- melt-quenched amorphous InGaZnO₄ (quench rate 3 K/ps), Zn atom (bonded to 5 O; to 4 O without the defect; 3.77 Å from the defect) at an O vacancy (charge 0; the missing O was bonded to 2 Ga and 1 Zn; nearest metals Zn at 1.4 Å, Ga at 1.6 Å, Ga at 2.6 Å, Ga at 3.2 Å and Zn at 3.5 Å): HSE06 on r2SCAN geometries (remark: such values missed their lab check; a learned potential made the glass) ⁶⁷Zn quadrupolar coupling constant C_Q -24.1 MHz